Simulation summary

[MACE-MPA-0 (machine-learned potential)] yttrium indium gallium oxide (YInGa₂O₆) [P3̄m1, No. 164]: G_VRH = 69.24 GPa, Young's modulus E in the Hill approximation = 181.7 GPa, elastic stiffness coefficient c11 = 233.6 GPa, elastic stiffness coefficient c12 = 120.1 GPa, elastic stiffness coefficient c13 = 127.8 GPa, elastic stiffness coefficient c33 = 235.4 GPa
[DFT-PBEsol] Mg3CdSnSiO8 [R3m]: G_VRH = 62.75 GPa, Young's modulus E in the Hill approximation = 165.7 GPa, elastic stiffness coefficient c11 = 241.6 GPa, elastic stiffness coefficient c12 = 115.1 GPa, elastic stiffness coefficient c13 = 105.8 GPa